Simulation summary

MoGeSi (P4/nmm), (100) surface, 5.1 Å film by GGA-PBEsol => workfunction 4.59 eV
intermetallic Nb8Co(100) surface (I4/mmm), t_film = 4.8 Å by HSE => electronic density of states near the Fermi level (within about 0.2 eV) 0.611 states/eV per atom, spin polarization P close to the Fermi level -1.26 %, maximum local spin moment 1.896 μ_B
strontium ruthenium rhodium phosphide SrRuRhP2 (I-4m2), substitutional Zr on the Sr site, 1 of 5 replaced by r²SCAN => substitutional energy 2.45 eV
barium palladium indium germanide BaPd2InGe (P4/nmm) by PET-OMAD-S (machine-learned potential) => modulus of rigidity (Hill average) 21.33 GPa, polycrystalline Young's modulus (Hill) 58.62 GPa, elastic modulus C11 110.3 GPa, elastic modulus C12 49.74 GPa, elastic modulus C13 69.13 GPa, elastic modulus C33 105.5 GPa
Pt2AuZn3 (P4/mmm) by PET-OMat-S (machine-learned potential) => elastic modulus C44 47.51 GPa, isotropic Poisson ratio (VRH) 0.366, longitudinal wave velocity of the polycrystalline aggregate 3.742 km s⁻¹, shear sound speed (polycrystalline) 1.722 km s⁻¹, Debye temperature from elastic constants 233.3 K
copper germanium sulfide(100) surface (Imm2), t_film = 7.5 Å by N12 => ionization energy 5.12 eV
Ta4SnC2P (P-6m2), (11-20) surface, 8.1 Å film by r²SCAN => nearest-neighbor distance averaged over all atoms 2.275 Å, film thickness measured between the outermost atomic centers 7.031 Å, shortest interatomic distance 2.071 Å
calcium magnesium oxide Ca2MgO3 (Immm), (100) surface, t_film = 9.7 Å by r2SCAN+D3(BJ) => γ_surf 2.02 J/m²
In2MnNiO6 (P21/c), (010) surface, 5.3 Å film by vdW-DF2 => magnetization M 0.50 Bohr magnetons per atom
cesium scandium chloride Cs2ScCl5 (P4/mmm), substitutional Hf on the Sc site, 1 of 4 replaced by HSE (remark: doubtful: it includes the strain energy of another functional's geometry) => substitutional energy 2.47 eV
HfPd3Te7Se (P3m1), substitutional Ni on the Pd site (site 3 of 3), 1 of 9 replaced by r²SCAN (remark: doubtful: it includes the strain energy of another functional's geometry) => substitutional energy 0.28 eV
Sm2OS2 (P2_1/c) by GGA-PBEsol => magnetization M 2.00 Bohr magnetons per atom
intermetallic SrMgAg5 (I-4m2), neutral H at an interstitial site, periodic cell with 28 atoms by r²SCAN => electronic density of states near the Fermi level (within about 0.4 eV) 0.333 states/eV per atom
Sr2GeTe4 (Ama2) by TPSSh => calculated largest energy gap near the Fermi level 1.272 eV, calculated ε(lowest unoccupied) − ε(highest occupied) 1.272 eV
intermetallic Ni6ZnGa8 (R-3), neutral native Ga interstitial, 30-site supercell, all Δμ = 0 relative to the elemental phases by SCAN+rVV10 (remark: doubtful: it includes the strain energy of another functional's geometry) => formation enthalpy 0.40 eV
manganese rhodium germanide Mn2Rh3Ge, (010)-oriented film, approximately 13 Å thick, indexed in the ordered unit cell, with Cr on the outermost Mn sites by HSE => workfunction 4.54 eV
CuAlTiS4 (Imma), neutral Ti interstitial, 28-atom cell by mTASK => electronic density of states near the Fermi level (within about 0.4 eV) 0.350 states/eV per atom
intermetallic La2Cu3Ga6(10-10) surface (P-62m), t_film = 13.1 Å by HSE => electronic density of states near the Fermi level (within about 0.2 eV) 0.440 states/eV per atom
intermetallic Cu3In2(0001) surface (P-3m1), t_film = 21.5 Å by HSE => workfunction 3.91 eV
Li2HgHF6 (C2/m) by HSE03+SOC => electronic density of states near the Fermi level (within about 0.2 eV) 0.290 states/eV per atom
LiGaO2 (I-42d), (110) surface, 9.5 Å film by r²SCAN => γ_surf 1.44 J/m²
NaSnF2Br(010) surface (P2_1/m), t_film = 4.0 Å by GGA-PBEsol => nearest-neighbor distance averaged over all atoms 2.250 Å, film thickness measured between the outermost atomic centers 2.486 Å, shortest interatomic distance 2.072 Å
barium magnesium silver silicide BaMg2AgSi (I4mm), (100) surface, t_film = 4.5 Å by DFT-LDA (remark: doubtful: it includes the strain energy of another functional's geometry) => γ_surf 0.83 J/m²
cesium thallium manganese chloride Cs2TlMnCl6 (Fm-3m), (110) surface, t_film = 7.5 Å by HSE (remark: doubtful: it includes the strain energy of another functional's geometry) => γ_surf 0.12 J/m²
Ni3Cu2 (R-3m), (10-11) surface, 4.3 Å film by r²SCAN => workfunction 4.55 eV
B8 aluminum phosphide by MS-PBEl => electronic density of states near the Fermi level (within about 0.4 eV) 0.154 states/eV per atom
MgAl2Te4 (Ama2) by MS2 (remark: doubtful: it includes the strain energy of another functional's geometry) => enthalpy of formation -0.60 eV atom⁻¹
intermetallic Ti2PdIn (P4/mmm), neutral Pd monovacancy, periodic cell with 32 atoms by v2-sregTM => electronic density of states near the Fermi level (within about 0.4 eV) 1.208 states/eV per atom
FeBi2HfO6 (P21/c), Pb substituting for Bi, 1 in 8 by r2SCAN+rVV10 => calculated largest energy gap near the Fermi level 1.336 eV, calculated ε(lowest unoccupied) − ε(highest occupied) 0.000 eV
WTiSiGe3 (C2), neutral Ge monovacancy (next to 7 Ge, 2 Si, 2 Ti and 3 W), periodic cell with 36 atoms by HSE => electronic density of states near the Fermi level (within about 0.4 eV) 0.284 states/eV per atom
Cd3S2Te (Fdd2) by r²SCAN => cell parameter a 8.629 Å, lattice parameter b 25.89 Å, lattice parameter c 12.17 Å
tungsten tin sulfide W4SnS10 (Cm), 2D sheet, 2-layer by HSE06+D3(BJ) (remark: doubtful) => CBM depth below vacuum 5.55 eV